Simulation summary

According to DFT-PBE, MgLiAs in F-43m (-0.75% uniaxial strain along [001]) has a density of 2.967 g/cm³, a mean distance to the nearest neighbour of 2.682 Å, a shortest distance from Li to its first shell of neighbours of 2.682 Å, a longest distance from Li to its first shell of neighbours of 2.682 Å and a mean transverse strain of 0.151 %. At the DFT-PBE level, B12PbGe in P4/mmm shows a density of 4.644 g/cm³, a mean distance to the nearest neighbour of 1.886 Å, a lattice constant a of 4.184 Å, a lattice constant c of 8.366 Å and a mean distance from the Ge site to its 24 nearest neighbours of 3.063 Å. According to DFT-PBE, Cd<sub>2</sub>CuAg in P4/mmm has a density of 9.166 g/cm³, a mean distance to the nearest neighbour of 2.830 Å, a lattice constant a of 3.121 Å, a lattice constant c of 7.368 Å and a mean distance from the Cd site to its 13 nearest neighbours of 2.992 Å. According to DFT-PBEsol, baddeleyite-type TiO2 in P21/c has a density of 4.624 g/cm³, a mean distance to the nearest neighbour of 1.914 Å, a lattice constant a of 4.784 Å, a lattice constant b of 4.866 Å, a lattice constant c of 5.004 Å and a β of the conventional cell of 100.0 °. In experiments on it, the density is 4.72 g/cm³ (akaogiite). At the DFT-PBEsol level, SnGe<sub>3</sub>Si<sub>2</sub>P<sub>8</sub> in Pm shows a density of 3.532 g/cm³, a mean distance to the nearest neighbour of 2.296 Å, a lattice constant a of 9.688 Å, a lattice constant b of 3.626 Å, a lattice constant c of 9.808 Å and a β of the conventional cell of 119.1 °. At the PBE+D3(BJ) level, TaWS<sub>3</sub>Se in P3m1 shows a density of 7.992 g/cm³, a mean distance to the nearest neighbour of 2.458 Å, a lattice constant a of 3.255 Å, a lattice constant c of 12.22 Å and a mean distance from the Ta site to its 6 nearest neighbours of 2.509 Å. According to DFT-PBE, MnFe2Ge in Fm-3m (remark: not the ground state) has a density of 8.625 g/cm³, a mean distance to the nearest neighbour of 2.464 Å, a lattice constant a of 5.690 Å and a mean distance from the Fe site to its 8 nearest neighbours of 2.464 Å. At the DFT-PBEsol level, vanadium(IV) sulfide in Pa-3 shows a density of 4.025 g/cm³, a mean distance to the nearest neighbour of 2.370 Å, a lattice constant a of 5.748 Å and a shortest distance from V to another atom of 2.370 Å. At the DFT-PBE level, LiInO in P4/mmm shows a density of 5.510 g/cm³, a mean distance to the nearest neighbour of 2.182 Å, a lattice constant a of 3.029 Å, a lattice constant c of 4.525 Å and a mean distance from the Li site to its 2 nearest neighbours of 2.142 Å. At the PBE+D3(BJ) level, 4H-cadmium(II) iodide shows a density of 5.727 g/cm³, a mean distance to the nearest neighbour of 2.998 Å, a lattice constant a of 4.240 Å, a lattice constant c of 13.64 Å and a mean distance from the I site to its 3 nearest neighbours of 2.998 Å. In experiments on it, the density is 5.67 g/cm³ and a = 4.24, c = 13.67 Å (Cd(OH)Cl type (C27)). At the DFT-PBEsol level, WHf<sub>3</sub>C<sub>4</sub> in Pm-3m shows a density of 13.72 g/cm³, a mean distance to the nearest neighbour of 2.264 Å, a lattice constant a of 4.528 Å and a mean distance from the Hf site to its 6 nearest neighbours of 2.264 Å. According to PBE+D3(BJ), Al<sub>4</sub>Te<sub>2</sub>SeS in P3m1 has a density of 3.705 g/cm³, a mean distance to the nearest neighbour of 2.517 Å, a lattice constant a of 3.860 Å, a lattice constant c of 16.47 Å and a mean distance from the Al site to its 4 nearest neighbours of 2.540 Å. According to DFT-PBE, rock salt scandium monosulphide has a density of 3.595 g/cm³, a mean distance to the nearest neighbour of 2.610 Å, a lattice constant a of 5.221 Å and a mean distance from the Sc site to its 6 nearest neighbours of 2.610 Å. In the lab, it shows a density of 3.66 g/cm³ (x-ray) and a = 5.192 Å (NaCl type). At the DFT-PBEsol level, CdZnGa4O8 in F-43m (-1.2% uniaxial strain along [110]) shows a density of 6.343 g/cm³, a mean distance to the nearest neighbour of 1.999 Å, a shortest distance from Ga to its first shell of neighbours of 1.976 Å, a longest distance from Ga to its first shell of neighbours of 2.043 Å and a mean transverse strain of 0.400 %. According to DFT-PBEsol, Cu<sub>2</sub>BaS<sub>3</sub> in Cmcm has a density of 5.014 g/cm³, a mean distance to the nearest neighbour of 2.420 Å, a lattice constant a of 8.559 Å, a lattice constant b of 10.19 Å, a lattice constant c of 5.477 Å and a mean distance from the Cu site to its 4 nearest neighbours of 2.270 Å. According to DFT-PBE, Zn<sub>9</sub>ScLu<sub>2</sub> in P-3m1 has a density of 7.556 g/cm³, a mean distance to the nearest neighbour of 2.902 Å, a lattice constant a of 5.880 Å, a lattice constant c of 7.218 Å and a mean distance from the Zn site to its 12 nearest neighbours of 2.942 Å. According to DFT-PBE, Al<sub>2</sub>Sc<sub>2</sub>YSb<sub>5</sub> in R3m has a density of 5.412 g/cm³, a mean distance to the nearest neighbour of 2.911 Å, a lattice constant a of 4.124 Å, a lattice constant c of 52.60 Å and a mean distance from the Sb site to its 6 nearest neighbours of 2.959 Å. At the DFT-PBE level, CuZnSi in P-62m shows a density of 5.954 g/cm³, a mean distance to the nearest neighbour of 2.473 Å, a lattice constant a of 6.277 Å, a lattice constant c of 3.850 Å and a mean distance from the Zn site to its 15 nearest neighbours of 2.942 Å. According to DFT-PBE, Ta5WC2N4 in Cm has a density of 13.88 g/cm³, a mean distance to the nearest neighbour of 2.083 Å, a lattice constant a of 10.49 Å, a lattice constant b of 5.834 Å, a lattice constant c of 5.250 Å and a β of the conventional cell of 119.5 °. At the DFT-PBE level, TiMnY<sub>2</sub>O<sub>6</sub> in P4/mmm shows a density of 5.495 g/cm³, a mean distance to the nearest neighbour of 2.052 Å, a lattice constant a of 3.870 Å, a lattice constant c of 7.598 Å and a mean distance from the Mn site to its 6 nearest neighbours of 1.916 Å. According to DFT-PBE, Pb<sub>4</sub>InLi<sub>3</sub>Na<sub>8</sub> in P-6m2 has a density of 4.001 g/cm³, a mean distance to the nearest neighbour of 3.167 Å, a lattice constant a of 5.152 Å, a lattice constant c of 20.73 Å and a mean distance from the Li site to its first shell of neighbours of 3.228 Å. According to rev-vdW-DF2, Pb3GeO4 in Cm has a density of 8.745 g/cm³, a mean distance to the nearest neighbour of 2.125 Å, a lattice constant a of 5.061 Å, a lattice constant b of 4.921 Å, a lattice constant c of 11.56 Å and a β of the conventional cell of 91.29 °. According to DFT-PBEsol, hexagonal yttrium monoaluminate in P6<sub>3</sub>/mmc has a density of 4.665 g/cm³, a mean distance to the nearest neighbour of 1.931 Å, a lattice constant a of 3.444 Å, a lattice constant c of 11.36 Å and a mean distance from the Y site to its 6 nearest neighbours of 2.240 Å. Experiment gives YAlO3 (P63/mmc) a = 3.68, c = 10.52 Å ((1,0)-type). Experiment gives YAlO3 (orthorhombic, Pnma) a density of 5.35 g/cm³ (single crystal, undoped). At the DFT-PBE level, BaAgF<sub>3</sub> in Pm-3m shows a density of 5.250 g/cm³, a mean distance to the nearest neighbour of 2.475 Å, a lattice constant a of 4.572 Å and a mean distance from the Ag site to its 6 nearest neighbours of 2.286 Å.